Calculated properties

GFN1-xTB (tight binding) gives Nb7V (space group P2/m, #10) (+1.6% uniaxial strain along [010]) an energy relative to the unstrained cell of 2.038 meV/atom and a uniaxial stress, positive in tension of 1.879 GPa.